First-principles data

At the DFT (r2SCAN) level, the Zr4C3N (01-18) surface (R-3m) (remark: on (01−18), O next to Zr, H to C) shows an energy of H2O's fragments side by side in r2SCAN of -1.43 eV.

At the DFT (r2SCAN) level, the ScHf2N3 (10-12) surface (P-3m1) (remark: on (10−12), O next to Sc, H to N) shows an energy of H2O's fragments side by side in r2SCAN of -0.78 eV.

According to DFT (r2SCAN), the (010) surface of TlSbO2 (C2/c) (remark: on (010), nearest to O and Sb) has an energy of H2O's fragments side by side in r2SCAN of -0.06 eV.

At the DFT (r2SCAN) level, the (0001) surface of TaNb2AuC2S (P3m1) (remark: on the Au side of (0001), next to Au) shows an energy of H2O's fragments side by side in r2SCAN of 1.05 eV.

At the DFT (r2SCAN) level, the Hf8C3N4 (0 0 1) surface (C2/m) (remark: on the Hf4CN3 side of (001), O next to Hf, H to C) shows an energy of H2O's fragments side by side in r2SCAN of -1.67 eV.

At the DFT (r2SCAN) level, the Ni2Pt9CuZn3Al (1 0 1) surface (P4/mmm) (remark: on the NiPt5ZnAl side of (101), O next to Al and Ni, H to Pt) shows an energy of H2O's fragments side by side in r2SCAN of -0.90 eV.

At the DFT (r2SCAN) level, the In36GaBi35O (0 0 1) surface (Cm) (remark: on the first side of (001), O next to Ga, H to O) shows an energy of H2O's fragments side by side in r2SCAN of -0.80 eV.

At the DFT (r2SCAN) level, the Ta3Al2C2 (0001) surface (R-3m) (remark: on (0001), next to Al) shows an energy of H2O's fragments side by side in r2SCAN of -2.13 eV.

According to DFT (r2SCAN), the ScCoPt5Sn (1 1 2) surface (P4/mmm) (remark: on (112), O next to Sc, H to Pt) has an energy of H2O's fragments side by side in r2SCAN of -1.28 eV.

According to DFT (r2SCAN), the (100) surface of NaCa2Ir2O7 (Cmc21) (remark: on (100), O next to Ca, H to O) has an energy of H2O's fragments side by side in r2SCAN of -0.95 eV.

According to DFT (r2SCAN), the (0001) surface of Ni5Sb4O15 (P-3) (remark: on (0001), O next to Ni, H to O) has an energy of H2O's fragments side by side in r2SCAN of -0.12 eV.

At the DFT (r2SCAN) level, the CoNi9 (0 0 1) surface (P21) (remark: on the CoNi3 side of (001), next to Co and Ni) shows an energy of H2O's fragments side by side in r2SCAN of -1.04 eV.

According to DFT (r2SCAN), the (0001) surface of Ti3Au2C2 (R-3m) (remark: on (0001), O next to Au, H to Au and Ti) has an energy of H2O's fragments side by side in r2SCAN of 1.05 eV.

At the DFT (r2SCAN) level, the ordered TiGe0.5Si1.5 (0 0 1) surface (Amm2) (remark: on the Si side of (001), O next to Si, H to Si and Ti) shows an energy of H2O's fragments side by side in r2SCAN of -0.78 eV.

At the DFT (r2SCAN) level, the FeCo5Ge2 (1 0 0) surface (P4/mmm) (remark: on the FeCo2Ge side of (100), next to Co and Fe) shows an energy of H2O's fragments side by side in r2SCAN of -0.79 eV.

At the DFT (r2SCAN) level, the Sc5Hf6N12 (0001) surface (P-3m1) (remark: on (0001), O next to Hf, H to N) shows an energy of H2O's fragments side by side in r2SCAN of -1.49 eV.

According to DFT (r2SCAN), the Mg2Ti3N2 (0001) surface (R-3m) (remark: on (0001), next to Mg) has an energy of H2O's fragments side by side in r2SCAN of -2.39 eV.

At the DFT (r2SCAN) level, the (111) surface of IrCu (Fd-3m) (remark: on the IrCu3 side of (111), next to Cu and Ir) shows an energy of H2O's fragments side by side in r2SCAN of -0.79 eV.

According to DFT (r2SCAN), the Fe3Co8Ni12B6 (1 1 1) surface (Fm-3m) (remark: on the Co side of (111), O next to Fe, H to Co, Fe and Ni) has an energy of H2O's fragments side by side in r2SCAN of -0.30 eV.

According to DFT (r2SCAN), the (010) surface of Co2VN3 (Imm2) (remark: on (010), O next to Co, H to N) has an energy of H2O's fragments side by side in r2SCAN of -1.20 eV.

According to DFT (r2SCAN), the RhIrP (1 1 0) surface (F-43m) (remark: on (110), next to Ir and Rh) has an energy of H2O's fragments side by side in r2SCAN of -0.62 eV.

At the DFT (r2SCAN) level, the Sr4RhSn2O10 (1 0 0) surface (P21/c) (remark: on (100), O next to Sr, H to O) shows an energy of H2O's fragments side by side in r2SCAN of -1.16 eV.

According to DFT (r2SCAN), the PbLaBi4OSe8 (0 0 1) surface (Cm) (remark: on the first side of (001), O next to La, H to O) has an energy of H2O's fragments side by side in r2SCAN of -0.51 eV.

At the DFT (r2SCAN) level, the MgZr3N4 (1 0 0) surface (I4/mmm) (remark: on (100), O next to Zr, H to N) shows an energy of H2O's fragments side by side in r2SCAN of -1.17 eV.